Calculated properties

Q: What does PBE give for ScTaO4 in Cmc21?
A: The formation enthalpy is -3.08 eV per atom.

Q: What does PBE give for IrNiSi2 in Pmc21?
A: The formation enthalpy is -0.60 eV per atom.

Task: estimate the PET-OMat-S (machine-learned potential) result for a sheet of TaTe2 in P63/mmc (1 layer) (remark: doubtful: it includes the strain energy of another functional's geometry).
Answer: formation enthalpy -0.34 eV per atom

Q: What does PBE give for Zr2Hf3C5 in No. 166?
A: The formation enthalpy is -0.98 eV per atom.